DFT results

crystal, space group, method, remark, result
ordered Sr0.875Ca0.125ZrO3, "Pm-3m, cubic", DFT-PBE, -, formation energy per atom -3.26 eV atom⁻¹
GeScSbS4, R3m, rVV10, doubtful, electron effective mass m* 0.92 m_e